DFT results

According to rev-vdW-DF2, the reaction Ni(iPr-amd)2* → Ni(iPr-amd)* + iPr-amd* on Al/Ni-terminated NiAl(110) precovered with 8.5 H per nm² (1.64 nm² cell, iPr-amd: N,N'-diisopropylacetamidinate) (remark: the barrier may be far too high, as the path may not begin at the reactant's lowest pose; the surface itself rearranges; DFT didn't follow the whole path) has a Ni–N distance in the transition state, breaking bond of 1.97 angstrom, a transition-state imaginary-mode wavenumber with immobile slab atoms, sign dropped of 50 cm-1, a net Bader charge on the adsorbate in the activated complex of -0.67 e and a ΔZPE‡ (forward) of 0.02 eV.